Calculated properties

When the neutral Sn self-interstitial in La3IrPd2Sn3 in P-62m (periodic cell with 27 atoms) is calculated with r²SCAN, the mean density of states in a window of roughly ±0.4 eV centred on EF is 0.328 states/eV per atom.
We ran GGA-PBEsol on a substitutional Co impurity at the Fe site (site 2 of 2) in UFe8Al4 in I4/mmm (dopant: Co, 6.25%) (remark: doubtful) and found that its mean density of states in a window of roughly ±0.4 eV centred on EF is 1.099 states/eV per atom, its spin polarization ratio near the Fermi energy is -18.58 % and its largest on-site spin moment is 1.754 Bohr magnetons.
When CrAl2 in Cmcm is calculated with GGA-PBEsol, the mean density of states in a window of roughly ±0.4 eV centred on EF is 0.512 states/eV per atom and the largest on-site spin moment is 1.825 Bohr magnetons.
When a substitutional Sb impurity at the Nb site (5-fold site) in BaNb4O6 in Cmmm (substitution level 1/12) is calculated with GGA-PBEsol, the mean density of states in a window of roughly ±0.4 eV centred on EF is 0.266 states/eV per atom.
We ran r²SCAN on Se substituting for N in HfTiN2 in R-3m (1 in 14) and found that its mean density of states in a window of roughly ±0.4 eV centred on EF is 0.410 states/eV per atom.
When Ta3In in P4/mmm is calculated with vdW-DF-cx, the mean density of states in a window of roughly ±0.4 eV centred on EF is 0.592 states/eV per atom.
We ran MVS on a substitutional P impurity at the C site (site 1 of 2) in Hf5C4O in C2/m (substitution level 1/12) and found that its mean density of states in a window of roughly ±0.4 eV centred on EF is 0.204 states/eV per atom.
When YAgIn5 in P4/mmm is calculated with HSE12s, the mean density of states in a window of roughly ±0.4 eV centred on EF is 0.369 states/eV per atom.
We ran HSE03 on a neutral Rh vacancy in LaScRhSi2 in I-4m2 (25-atom cell) and found that its mean density of states in a window of roughly ±0.4 eV centred on EF is 0.350 states/eV per atom.
When Hf2TiCu3Ga3 in Amm2 is calculated with WC, the mean density of states in a window of roughly ±0.4 eV centred on EF is 0.458 states/eV per atom.
When Mo3VS6Se2 in Cm is calculated with LDA, the mean density of states in a window of roughly ±0.4 eV centred on EF is 0.346 states/eV per atom.
When a substitutional Ni impurity at the Co site (site 1 of 4) in CoCu in R3m (dopant: Ni, 25%) is calculated with r²SCAN, the mean density of states in a window of roughly ±0.4 eV centred on EF is 0.631 states/eV per atom, the spin polarization ratio near the Fermi energy is -55.58 %, the net magnetic moment of the simulation cell (spin only) is 6.15 Bohr magnetons and the largest on-site spin moment is 1.976 Bohr magnetons.
We ran HSE on Ir3Ge in I4/mcm and found that its mean density of states in a window of roughly ±0.4 eV centred on EF is 0.406 states/eV per atom.
We ran PBEsol+SOC on TaSi6C7 in R3m (remark: doubtful: the average over energy may be far from the value at the Fermi level itself, and can even change the other way) and found that its mean density of states in a window of roughly ±0.4 eV centred on EF is 0.157 states/eV per atom.
We ran GGA-PBEsol on a neutral Pd vacancy (site 4 of 4) in Hf2Pd9Bi in P4/mmm (periodic cell with 24 atoms) and found that its mean density of states in a window of roughly ±0.4 eV centred on EF is 0.338 states/eV per atom.
We ran r²SCAN on Sb substituting for As in La5In2As in I4/mcm (1 in 4) and found that its mean density of states in a window of roughly ±0.4 eV centred on EF is 0.916 states/eV per atom.
When Sc2Hf2N3 in P-1 is calculated with HISS, the mean density of states in a window of roughly ±0.4 eV centred on EF is 0.245 states/eV per atom.
When Ni12Sn3Bi in P4/mmm is calculated with optB86b-vdW, the mean density of states in a window of roughly ±0.4 eV centred on EF is 0.658 states/eV per atom.
When a substitutional Zn impurity at the Au site in Pd2NiAu in P4/mmm (substitution level 1/8) is calculated with GGA-PBEsol, the mean density of states in a window of roughly ±0.4 eV centred on EF is 1.126 states/eV per atom, the net magnetic moment of the simulation cell (spin only) is 9.944 Bohr magnetons and the largest on-site spin moment is 0.831 Bohr magnetons.
We ran r2SCAN+D3(BJ) on a neutral Al vacancy in Au7CuAl2 in I4/mmm (30-atom cell) and found that its mean density of states in a window of roughly ±0.4 eV centred on EF is 0.306 states/eV per atom.
When Ta4AlS8 in F-43m is calculated with LDA, the mean density of states in a window of roughly ±0.4 eV centred on EF is 0.414 states/eV per atom.
When N substituting for C (site 3 of 3) in Zr2Ta3C5 in C2/m (1 in 15) is calculated with r²SCAN, the mean density of states in a window of roughly ±0.4 eV centred on EF is 0.236 states/eV per atom.
We ran r²SCAN on a substitutional C impurity at the N site (next to 4 Sc and 2 Ti) in Sc2Ti2N3 in P-1 (substitution level 1/15) and found that its mean density of states in a window of roughly ±0.4 eV centred on EF is 0.399 states/eV per atom.
We ran r²SCAN on Sc5SbTe4 in I4/m and found that its mean density of states in a window of roughly ±0.4 eV centred on EF is 0.698 states/eV per atom.